Computed values

MACE-MPA-0 (machine-learned potential) gives Ba1 Ga2 Ge1 In1 in No. 5 (remark: doubtful: it relaxed to a cell whose proportions differ from the given one's by over 8%) a K0 of 41 GPa.
rVV10 gives Al2 Mg2 S3 Te2 in No. 164 a K0 of 37 GPa.
PBEsol gives Al3 Ta1 Ti2 in No. 65 a K0 of 135 GPa.
r2SCAN predicts that Mn2 V1 Zn1 in No. 123 (remark: doubtful) has a K0 of 82 GPa.
PBEsol gives InAlBSb3 in Imm2 a K0 of 59 GPa.
MACE-MPA-0 (machine-learned potential) predicts that Co3 Ir3 Mn3 Pb1 Si2 in No. 44 has a K0 of 196 GPa.
PBEsol gives Hg2ZnSeTe2 in Cm a K0 of 48 GPa.
r2SCAN predicts that Ag4 Pd1 Sn1 in No. 5 has a K0 of 106 GPa.